| formula | space group | case | functional | average strain perpendicular to the loading direction [%] |
|---|---|---|---|---|
| PtTl2F6 | P-3m1 | +3% uniaxial strain along [1-100] | r²SCAN | -1.045 |
| ordered GaTe$_{0.25}$Se$_{0.75}$ | P6$_{3}$mc | uniaxial [1$\bar{1}$00] strain of +1% | rev-vdW-DF2 | -0.218 |
| CsRbLa$_{2}$O$_{4}$ | P$\bar{6}$m2 | uniaxial [1$\bar{1}$00] strain of -2% | HSE06 | 0.543 |
| SnPb$_{4}$Se$_{5}$ | R$\bar{3}$m | uniaxial [1$\bar{1}$00] strain of -1.2% | r²SCAN | 0.375 |
| ordered Mo$_{0.5}$W$_{0.5}$O$_{3}$ | P4mm | uniaxial [110] strain of -2.4% | r²SCAN | 0.729 |
| rhombohedral perovskite LaCuO$_{3}$ | - | uniaxial [11$\bar{2}$0] strain of -1% | r²SCAN | 0.354 |
| Y$_{2}$ScAlO$_{6}$ | R$\bar{3}$ | uniaxial [0001] strain of +0.8% | PBEsol | -0.099 |
| cesium hexafluorobromate(V) | R$\bar{3}$m | uniaxial [0001] strain of +3% | HSE06 | -0.831 |
| 1T-titanium disulphide | - | uniaxial [0001] strain of +1% | r2SCAN+D3(BJ) | -0.081 |
| infinite-layer SrCuO$_{2}$ | P4/mmm | uniaxial [001] strain of +1.5% | r²SCAN | -0.175 |
| CaAg$_{2}$GeS$_{4}$ | I$\bar{4}$2m | uniaxial [001] strain of -1.5% | HSE06 | 0.375 |
| La$_{2}$Ni$_{3}$ZnSb$_{4}$ | P$\bar{4}$m2 | uniaxial [110] strain of +1% | PBEsol | -0.361 |